Computed values

With HSE06, we obtain for triclinic Co$_2$FeNi$_4$Pd$_4$Pt (No. 1) a calculated band gap of 0.00 eV. Calculations on monoclinic HfPtS$_6$Ti (No. 8) (constrained to the HfZrPtS$_6$ lattice) with HSE06 yield a calculated band gap of 1.54 eV. With HSE06+D3(BJ), we obtain for monoclinic C$_{10}$H$_4$Sb$_2$S$_2$ (No. 14) a calculated band gap of 0.00 eV. With HSE06, we obtain for rhombohedral lithium thioantimonite (No. 148) (+2% (0001) biaxial strain, out-of-plane dimension fixed) a calculated band gap of 2.82 eV. Calculations on triclinic AgAuLa$_2$O$_4$ (No. 2) (+2% axial strain along [010] at fixed cross-section) with PBEsol yield a calculated band gap of 1.68 eV. With GAM, we obtain for bcc tantalum metal (+1% (111) biaxial strain, out-of-plane dimension fixed) a calculated band gap of 0.00 eV. When unstrained Ta (Im-3m) is measured, the band gap is 0 eV (a metal, no gap). Calculations on Li6TaBiO8 (Fmm2) (-3% uniaxial strain along [010]) with evGW0@r2SCAN yield a calculated band gap of 4.94 eV. Calculations on cubic tetrachlorosilane (No. 217) (at a pressure of 1.5 GPa) with HSE06+D3 yield a calculated band gap of 7.20 eV. With r2SCAN, we obtain for rhombohedral Te$_4$Ti$_3$ (No. 148) (biaxially strained by +1% in the (0001) plane) a calculated band gap of 0.00 eV. With SOGGA, we obtain for tetragonal CuGa$_4$Ni$_5$ (No. 123) a calculated band gap of 0.00 eV. Calculations on cubic Cr$_2$Ir (No. 227) (+1% (001) biaxial strain, out-of-plane dimension fixed) with TM yield a calculated band gap of 0.00 eV. Calculations on monoclinic Al$_2$GaIn$_5$N$_4$Sb$_4$ (No. 6) with HSE06 yield a calculated band gap of 0.00 eV.